{"formula": "In2AlSb3", "sg": "I-4m2, No. 119", "case": "(100) slab, slab thickness = 9.1 Å", "xc": "PBE+D3(BJ)", "conduction band minimum below the vacuum level [eV]": 3.70}